Calculated properties

According to MACE-MPA-0 (machine-learned potential), AgCuIn2Ni2 in Amm2, orthorhombic has a volume of 18 Å³ per atom.

At the HSE12s level, MoS8TaVZr in Pmm2, orthorhombic shows a net spin moment of 0.1 Bohr magnetons per atom.

According to GW (G0W0 from HSE06), O2SnZn in Imma, orthorhombic has a computed bandgap of 2.8 eV.

At the DFT-LDA level, CrPt6V in P4/mmm, tetragonal shows a DOS near E_F (about ±0.2 eV) of 0.995 states/eV per atom, a DOS spin polarization near E_F of 56.83 % and a maximum local spin moment of 2.900 μ_B.

At the rVV10 level, I3N3W2 in Pm, monoclinic shows a volume of 24 Å³ per atom.

At the hybrid DFT (HSE06) level, MgO3Zn2 in P-3m1, trigonal (under biaxial strain of +0.8% in the (0001) plane) shows a volume of 10 Å³ per atom.

At the MACE-MPA-0 (machine-learned potential) level, KRbLa2O4 in P-6m2 shows a lowest optical phonon frequency at Γ (imaginary shown as negative) of 36.27 cm⁻¹.

According to DFT (r2SCAN), Mg3W2N6 in I4/mmm has a volume of 12 Å³ per atom.

According to DFT (PBEsol), RhBiSe in P213 (+1% biaxial strain in the (111) plane) has a volume of 21 Å³ per atom.

According to SevenNet-0 (machine-learned potential), F6Mg2Sn in P-62m, hexagonal (remark: without LO-TO splitting) has a maximum zone-center phonon frequency (no LO-TO splitting) of 413 cm⁻¹.

According to vdW-DF2, copper germanium selenide in Cc, monoclinic (shear strain of +2.4% between the [100] and [010] directions) has a strain energy of 1.046 meV/atom and a τ of 0.561 GPa.

According to DFT (PBEsol), SSeSn2 in P-4m2, tetragonal has a volume of 27 Å³ per atom.